Ca1 Co1 O3 (space group No. 74) was studied in r²SCAN, where its magnetic moment equals 0.49 μB per atom.